α-cristobalite SiO2(101) with 4.9 single silanols per nm², Cl atom (in Cl2HOV; bonded to V; one of 2 alike) of the adsorbed product of the step O-VCl3* + H2O → O-VCl2(OH)* + HCl (earlier: VCl4 binds at O-H and loses Cl as HCl), coverage 0.61 per nm² by HSE06 ΔSCF on r²SCAN+rVV10 geometries (remark: its lab check passed, but had no case like this; the product may have lower forms) => Cl 2p3/2 core-level binding energy (CLBE, from the surface's pre-adsorption vacuum level, aligned to one measured peak) 204.69 eV
chlorinated alpha-Al2O3 (0001) with 5.1 terminal Cl per nm² plus 5.1 bridging OH per nm², surface Cl atom (bonded to Al; accepting an H bond from O; 0.2 Å below the adsorbate-free surface's top heavy atom) beside the adsorbed product of the step O-H* + SiH(NMe2)3 → O-SiH(NMe2)2* + HNMe2, coverage 0.73 per nm² by r²SCAN ΔSCF on r²SCAN+rVV10 geometries (remark: its lab check passed, but had no case like this; the product may have lower forms) => Cl 2p3/2 core-level binding energy (CLBE, from the surface's pre-adsorption vacuum level, aligned to one measured peak) 205.25 eV
AlN(0001) with 3/4 ML of F (1 ML = one per top-layer Al atom), Cl atom (bonded to Ti, and to Al of the surface; one of 2 alike) of intact adsorbed TiCl4, coverage 1.00 per nm² by r²SCAN ΔSCF on r²SCAN+rVV10 geometries (remark: its lab check passed, but had no case like this; the slab has an unscreened polarization field; the slab's own field lowers the top's lines by roughly 0.55 eV against the substrate's; a bond of the surface opens) => Cl 2p3/2 core-level binding energy (CLBE, from the surface's pre-adsorption vacuum level, aligned to one measured peak) 205.52 eV
hydroxyl-covered wurtzite-type ZnO(0001) bearing 5.6 bridge-bonded OH groups per square nanometer, Cl atom (bonded to 2 Zn of the surface; accepting an H bond from O) of reacted HCl (split into Cl (on Zn) and H (on O)), coverage 0.92 per nm² by PBEsol ΔSCF on r²SCAN+rVV10 geometries (remark: its lab check passed, but had no case like this; the slab has an unscreened polarization field; the slab's own field lowers the top's lines by roughly 0.2 eV against the substrate's; other products may be lower) => Cl 2p3/2 core-level binding energy (CLBE, from the surface's pre-adsorption vacuum level, aligned to one measured peak) 201.92 eV
OH-terminated anatase TiO2(001) (4.7 terminal OH nm⁻²), Cl atom (bonded to Si) of intact adsorbed SiHCl3, coverage 0.78 per nm² by PBEsol ΔSCF on r²SCAN+rVV10 geometries (remark: its lab check passed, but had no case like this; the real surface's full reconstruction is left out) => Cl 2p3/2 core-level binding energy (CLBE, from the surface's pre-adsorption vacuum level, aligned to one measured peak) 205.07 eV